Simulation summary

[PBEsol ΔSCF on r²SCAN+rVV10 geometries] (101) face of alpha-cristobalite SiO2 carrying 4.9 hydroxyls per square nanometre as single silanols, surface O atom (bonded to Si, and to Zr of the adsorbate; 0.2 Å below the adsorbate-free surface's top heavy atom) beside the adsorbed product of the step O-Zr(C5H5)(NMe2)2* + O3 → O-Zr(C5H5)(NMe2)(NMeCH2-OOOH)* (earlier: ZrCp(NMe2)3 binds at O-H and loses NMe2 as HNMe2), areal coverage of 0.61 per square nanometer (remark: its lab check passed, but had no case like this; the product may have lower forms): oxygen 1s core-electron binding energy shift (ΔCEBE) from the same level in the substrate = -1.41 eV
[HSE06 on r²SCAN geometries] 4H-SiC (P63mc) doped with selenium to 3.0×10²¹ cm⁻³ (6.25% of the carbon sites), neutral dopant in a periodic supercell, hexagonal site with 4 Si neighbors, undoped r2SCAN lattice parameters, 3m site symmetry, without SOC (remark: not checked against measurements; the structure may be peculiar to so small a cell; another form is close in energy, and other methods may prefer it; the conduction band edge is ill-defined): doping-induced energy shift of the bottom level of the split CB edge manifold = -3.041 eV, spectral weight carried by the lowest level arising from the conduction-band-edge splitting = 11 %, change in energy on doping of the second-lowest level arising from the conduction band edge splitting = -0.373 eV, spectral weight of the second-lowest level of the split conduction band edge = 16 %, doping-induced conduction band edge shift ΔEc for the third split level from the bottom = -0.099 eV, spectral weight of the third-lowest CBM-derived level = 39 %
[r²SCAN+rVV10] C2H6 adsorbed on amorphous HfO2 with 6.7 F per nm², coverage 0.84 per nm², intact (remark: one small patch, and a learned potential made the glass; the surface is metastable, as it has a lower form): shortest bond from adsorbate H to surface Hf = 2.59 Å, largest Δd(C-H) on adsorption = 0.006 Å, largest C-C bond length change upon adsorption = 0.000 Å
[HSE06 ΔSCF on r²SCAN+rVV10 geometries] Si0.5Ge0.5(100)-p(2×2) (clean, asymmetric-dimer model), C atom (bonded to O and 2 C, and to Ge of the surface) of intact adsorbed acetylacetone (enol), areal coverage of 0.82 per square nanometer (remark: not checked against measurements; one random arrangement of the alloy): C 1s BE relative to C coordinated to O and 2 C in acetylacetone vapor (1.25, 1.43 and 1.50 Å from the adjacent heavy atoms) = -2.56 eV
[r²SCAN with semicore states] amorphous phase of In-Ga-Zn-O with 4:1:1 cation stoichiometry, O atom (bonded to 3 In and 1 Ga at 1.96 to 2.44 Å), pristine structure from quench run 6 (remark: such values missed their lab check; a learned potential made the glass): ¹⁷O NMR quadrupolar coupling parameter C_Q = 3.44 MHz
[PBEsol with a finer k-mesh on r²SCAN+rVV10 geometries] a shorted capacitor of wurtzite Al0.67Sc0.33N (0001) between Pd(001) electrodes, 8 cation planes thick, ordered alloy with zigzag chains of the rarer cation, fcc Pd strained to fit the film, abrupt single-domain model (remark: the same calculation in r2SCAN+rVV10 missed its lab check; the electrode is strained by up to 6.7%; an electrode reconstructed; includes any change in the interface's bonding): ΔΦB for electrons (P away from electrode − P toward electrode) = 0.50 eV
[optB88-vdW on rev-vdW-DF2 geometries] adsorbate-free W(110) surface, ordered monolayer of C6H6O (R-OH → RO* + ½ H2, R = phenyl), 4.04 molecules/nm², 2 per cell (remark: not checked against measurements; noisy by about 0.05 eV): substrate workfunction (WF) before SAM deposition = 5.06 eV
[optB86b-vdW on r²SCAN geometries] TiSi2 (titanium disilicide) (space group Cmcm), Ir hopping between interstitial positions, a < c < b (remark: not checked against measurements): activation energy for migration within the (010) plane = 3.12 eV, upper bound on the migration barrier for three-dimensional diffusion = 4.05 eV, solution energy at the highest saddle point, relative to bulk Ir = 3.95 eV
[harmonic transition-state theory on rev-vdW-DF2] *CH2CN → *CHCN + *H on the Co/Si-terminated CoSi2(110) facet (remark: this method missed its lab check on barriers): log10 of the rate constant of the forward reaction in s⁻¹ at 200 °C = 7.5, log10 of the rate constant of the forward reaction in s⁻¹ at 300 °C = 8.5, log10 of the rate constant of the forward reaction in s⁻¹ at 400 °C = 9.2, log10 of the reverse rate coefficient in s⁻¹ per surface site at 300 °C, for unit coverages of the reacting species = 8.6
[LAK on r²SCAN geometries] a-InGaZnO4 cooled at a rate of 3 × 10¹² K/s, O atom (bonded to 2 In and 1 Ga; 3.13 Å from the defect) at interstitial H (charge +1; as a hydroxyl; nearest metals In at 2.6 Å, In at 2.6 Å, In at 2.6 Å, Zn at 2.7 Å and Zn at 3.0 Å) (remark: such values missed their lab check; a learned potential made the glass): ¹⁷O NMR quadrupolar coupling parameter C_Q = 4.57 MHz
[optB88-vdW//rev-vdW-DF2] Zr(N(CH3)2)4 adsorbed on Al-terminated D023-ZrAl3(110) (remark: the same calculation in rev-vdW-DF2 missed its lab check on binding energies): harmonic Gibbs free energy of adsorption at 10 Pa and 200 °C = -0.70 eV, harmonic Gibbs free energy of adsorption at 10 Pa and 300 °C = -0.31 eV, harmonic Gibbs free energy of adsorption at 10 Pa and 400 °C = 0.08 eV
[r2SCAN meta-GGA] a-GaZnO (Ga:Zn = 2:1), O atom (neighbours Ga at 1.77 Å (which has 3 O), Ga at 1.93 Å (5 O), Ga at 2.08 Å (5 O); 2.64 Å from the defect) at an O vacancy (charge +1; the missing O was bonded to 2 Ga and 1 Zn; nearest metals Ga at 1.7 Å, Ga at 1.7 Å, Zn at 2.1 Å, Zn at 3.6 Å and Zn at 3.8 Å) (remark: a learned potential made the glass; this form is never the stable one in HSE06): site-projected s spin magnetisation (PAW sphere) = 0.003 electrons, p-electron spin moment of the atom within its PAW sphere = 0.069 electrons
[r2SCAN meta-GGA] cubic rocksalt (B1) ZnO doped with gallium on 12.5% of the cation sites, charge-balanced by vacancies on 6.25% of the cation sites, σ = 0, single SQS configuration, Zn39Ga6O48 (remark: the same calculation in r2SCAN+rVV10 missed its lab check): energy difference from the wurtzite phase, E − E_wurtzite = 120.4 meV per formula unit
[HSE06 hybrid DFT] an O vacancy with 2 N in place of 2 O beside it near the interface of amorphous La2O3 on amorphous SiO2, 1.8 Å into the amorphous La2O3 from interface 1 (remark: one site in one model; this method missed its lab check): isotropic 139La hyperfine parameter at the most spin-polarized atom in charge state -1 = 405.9 MHz
[DD-PBE0 on HSE06 geometries] w-aluminum nitride, Si–Ge defect pair (Si_Al–Ge_Al), charge +1, spin 1/2, about Cs symmetry, nucleus: Al with 4 N at 1.88 to 1.90 Å, 6.21 Å from the atom with the most spin, mean of 2 alike (remark: this charge is never the stable one): ²⁷Al quadrupolar coupling constant = 1.87 MHz, local spin population from Voronoi analysis = 0.002 electrons
[G0W0@ωB97X-D3(BJ)//ωB97X-D3(BJ)] gaseous CoCp2, name: bis(cyclopentadienyl)cobalt (remark: not checked against measurements; a ground state's spin is unsure): ionisation energy of occupied level 1, counted from the highest, degenerate levels grouped = 5.8 eV, ionisation energy of occupied level 2, counted from the highest, degenerate levels grouped = 7.1 eV, ionisation energy of occupied level 3, counted from the highest, degenerate levels grouped = 7.8 eV, ionisation energy of occupied level 4, counted from the highest, degenerate levels grouped = 8.1 eV, ionisation energy of occupied level 5, counted from the highest, degenerate levels grouped = 8.8 eV, ionisation energy of occupied level 6, counted from the highest, degenerate levels grouped = 8.9 eV
[ωB97M-V//ωB97X-D3(BJ)] product complex of the gas-phase ligand exchange AlH(C2H5)2 + AlH3 → AlH2(C2H5) + AlH2(C2H5), S = 0 (remark: not checked against measurements): ΔH_298 with respect to the isolated reactants = -142.3 kJ mol⁻¹
[binary-encounter-Bethe (BEB) theory on Hartree-Fock orbitals with an ωB97M-V threshold] gaseous CaMe, name: methylcalcium (remark: this method missed its lab check): maximum total electron-impact ionization cross section = 8.99 Å²
[rev-vdW-DF2] adsorbate-free Rh(111) surface, ordered monolayer of the alcohol C12H26O (R-OH → RO* + ½ H2, R = dodecyl), 4.02 molecules/nm², 1 per cell (remark: this kind of calculation missed its lab check; such changes were mostly too negative): Φ_coated − Φ_uncoated = -1.44 eV
[HSE06 hybrid DFT] vacant O site near the interface of the Al2O3/SiO2 stack on the (001) face of Si, 0.9 Å into the amorphous SiO2 from interface 4, the lower (001) face of Si against SiO2, at a site bonded to 2 Si, Fermi level at the VBM of Si, against O2 molecules (remark: one site in one model; includes a wider rearrangement of the stack; not checked against measurements): defect formation energy E_f for q = +2 = 6.73 eV
[binary-encounter-Bethe (BEB) theory on G0W0 levels//ωB97X-D3(BJ)] gaseous AlCl3(NCMe), name: (acetonitrile)trichloroaluminium (remark: this method missed its lab check): maximum total electron-impact ionization cross section = 19.4 Å²
[r²SCAN ΔSCF] amorphous In-Ga-Zn oxide (In:Ga:Zn = 3:1:2), In atom (with a share of the trapped electrons; neighbours O at 2.08, 2.12, 2.19, 2.20 and 2.34 Å; nearest metal Ga at 3.07 Å; 2.19 Å from the defect) at an O vacancy with one H 4.4 Å away (charge -1; as H on metal; the missing O was bonded to 3 In; the metals nearest to the vacant site are In at 1.5 Å, In at 2.2 Å, Ga at 2.5 Å, In at 2.7 Å and In at 3.5 Å) (remark: not checked against measurements; a learned potential made the glass; it may ionize in a larger cell; metals trap two of the electrons, and in HSE06 such forms are almost never as stable as charge +1; includes a lasting rearrangement of the glass; without the cell's charged background, about 0.2 eV higher per unit of positive charge): In 3d chemical shift in binding energy, referenced to the average of all In sites in the defect-free film = -0.17 eV
[r²SCAN+rVV10] a single Zn adatom at a B step (with a triangular microfacet) of Ir(111) (remark: this method missed its lab check on barriers; the program warned about an electronic state): hop barrier on the terrace at the top of the step = 0.162 eV, step-edge diffusion barrier (hopping along the step's foot) = 0.300 eV, step-edge (Ehrlich–Schwoebel) barrier for interlayer hopping, descent saddle minus terrace saddle = 0.038 eV
[harmonic transition-state theory on r²SCAN+rVV10//rev-vdW-DF2] CH3OH* → CH3O* + H* on Mo(110) precovered with 1.8 CH2CHCHCH2/nm², slab area 1.12 × 10⁻¹⁴ cm² per cell (remark: the same calculation in rev-vdW-DF2 missed its lab check on clean surfaces' barriers; the layer has a lower arrangement that the search missed): log10 of the rate constant of the forward reaction in s⁻¹ at 200 °C = 13.0, log10 of the rate constant of the forward reaction in s⁻¹ at 300 °C = 13.1, log10 of the rate constant of the forward reaction in s⁻¹ at 400 °C = 13.1, log10 of the reverse rate coefficient in s⁻¹ per surface site at 300 °C, for unit coverages of the reacting species = -3.1